{"formula": "Ca2Sc3O6", "sg": "C2/m, No. 12", "xc": "r2SCAN+D3(BJ)-ATM", "E_f [eV/atom]": -3.51}
{"formula": "Ag4In2Sn", "sg": "R-3m, No. 166", "xc": "PBEsol", "E_f [eV/atom]": 0.03}